Calculated properties

compound, symmetry, case, method, formation enthalpy [eV atom⁻¹], observed
YAsOCl, P-3m1, -, r2SCAN+rVV10, -2.61, -
Fe₃TiO₆, P-1, -, r2SCAN+U, -2.12, -
Tl₃SbTe₃, R3m, -, r2SCAN+rVV10, -0.25, -
URu₃Si₂, P6/mmm, -, PBE, -0.49, -
K₃W₂Cl₉, R3, -, r2SCAN+U, -1.57, "K3W2Cl9 (P63/m): formation enthalpy -2355 kJ/mol (298 K, combustion and solution calorimetry)"
RbPb₂F₅, I4/mcm, -, r2SCAN+rVV10, -2.62, -
RbNaV2O6, C2/c, -, r²SCAN, -2.53, -
AgCaO₂, C2/m, -, r²SCAN, -1.66, -
Ca₂CrOsO₆, P2₁/m, -, r²SCAN, -2.41, -
V4FeGe3, P-31m, -, PBEsol, -0.31, -
ScRhP, Pnma, -, PBE, -1.31, -
Ca₃Ru₂Ga₂Si₄, Immm, -, r²SCAN, -0.65, -
InGaTe2, P-6m2, -, r²SCAN, -0.45, -
Sm2MgPtO6, P21/c, -, PBE, -2.46, -
La₂MoO₆, P-62m, -, r²SCAN, -2.71, -
RbNbS3, P63mc, -, HSEsol, -1.18, -
Ta3VO6, P-1, -, PBE, -2.38, -
Ba₃Sr₂Fe₃O₁₂, R3m, -, r2SCAN+U, -2.22, -
Ni₇Pt₅Ge₆, Amm2, without spin polarization, r²SCAN, -0.32, -
Tm4O5Te, P-3m1, -, r²SCAN, -3.54, -
Li₂LaSb₂, P-3m1, without spin polarization, r²SCAN, -0.89, -
CsBa₂LuPa₂O₉, P-3m1, -, r²SCAN, -3.52, -
FeSi-type OsSi, P213, -, r2SCAN+rVV10, -0.37, formation enthalpy -65.2 kJ/mol (298 K)
Ba₃Mn₄As₂P₄, Pmm2, -, r²SCAN, -1.02, -
Hf₂W₃Al, R-3m, -, r²SCAN, -0.16, -
Cs3IO4, Imm2, -, r2SCAN+rVV10, -1.30, -
thiogallate-type Hg₂SnSe₄, -, -, HSE06, -0.35, -
K₂CaVCl₆, P2₁/c, -, PBE, -1.90, -
ThNTe₂, Cmcm, -, r2SCAN+rVV10, -1.23, -
MoNi₂P₃, P-6m2, -, r²SCAN, -0.55, -
NaTlI2, I4/mcm, -, r2SCAN+rVV10, -1.05, -
Ni₂Al₂Si₃, I4/mmm, -, r²SCAN, -0.37, -